Calculated properties

[r²SCAN] tetragonal Hf-Mn-Rh compound HfMnRh2 (No. 123): elastic constant (C11) = 280 GPa, elastic constant (C12) = 111 GPa, elastic constant (C13) = 164 GPa, elastic constant (C33) = 263 GPa, elastic constant (C44) = 101 GPa, elastic constant (C66) = 103 GPa
[r²SCAN] triclinic yttrium palladium fluoride YPdF6 (No. 2): elastic constant (C45) = -1.3 GPa, elastic constant (C46) = -6.7 GPa, elastic constant (C56) = 15.3 GPa
[r²SCAN] CaAgO2 (C2/m): elastic constant (C46) = 5.5 GPa
[r²SCAN] tetragonal yttrium platinum antimonide YPt5Sb (No. 123): elastic constant (C11) = 238 GPa, elastic constant (C12) = 150 GPa, elastic constant (C13) = 150 GPa, elastic constant (C33) = 240 GPa, elastic constant (C44) = 64.0 GPa, elastic constant (C66) = 78.7 GPa
[r²SCAN] orthorhombic Sc-Mg-Ni compound ScMgNi (No. 63): elastic constant (C44) = 54.0 GPa, elastic constant (C55) = 50.1 GPa, elastic constant (C66) = 30.1 GPa
[r²SCAN+U] triclinic bismuth nickel oxide BiNiO3 (No. 2): elastic constant (C45) = -5.1 GPa, elastic constant (C46) = -3.6 GPa, elastic constant (C56) = 0.0 GPa
[r²SCAN+U] monoclinic K2Mn(SO4)F3 (No. 14): elastic constant (C11) = 62.0 GPa, elastic constant (C12) = 16.7 GPa, elastic constant (C13) = 19.7 GPa, elastic constant (C22) = 54.9 GPa, elastic constant (C23) = 26.9 GPa, elastic constant (C33) = 54.0 GPa
[r²SCAN] tetragonal lanthanum platinum antimonide La2Pt2Sb (No. 127): elastic constant (C11) = 124 GPa, elastic constant (C12) = 67.5 GPa, elastic constant (C13) = 76.7 GPa, elastic constant (C33) = 140 GPa, elastic constant (C44) = 22.9 GPa, elastic constant (C66) = 33.6 GPa